{"compound": "RuLa₂C", "space_group": "Immm, orthorhombic", "method": "r2SCAN+rVV10", "net spin moment [Bohr magnetons per atom]": 0.00}
{"compound": "B20 cobalt monogermanide", "space_group": "P2₁3, cubic", "method": "r²SCAN", "net spin moment [Bohr magnetons per atom]": 0.00}
{"compound": "Bi2MnTe4", "space_group": "R-3m", "method": "r2SCAN+rVV10", "net spin moment [Bohr magnetons per atom]": 0.00}
{"compound": "Co₆ScGe₆", "space_group": "P-62m, hexagonal", "method": "r²SCAN", "net spin moment [Bohr magnetons per atom]": 0.00}
{"compound": "Ir₂O₅", "space_group": "C2/c, monoclinic", "method": "r²SCAN", "net spin moment [Bohr magnetons per atom]": 0.00}
{"compound": "FeNbAs", "space_group": "Pnma, orthorhombic", "method": "r²SCAN", "net spin moment [Bohr magnetons per atom]": 0.00}
{"compound": "Ru₂Bi₄O₁₁", "space_group": "P-1, triclinic", "method": "r²SCAN", "net spin moment [Bohr magnetons per atom]": 0.00}
{"compound": "WCuO₃F₂", "space_group": "P2₁/m, monoclinic", "method": "r²SCAN", "net spin moment [Bohr magnetons per atom]": 0.00}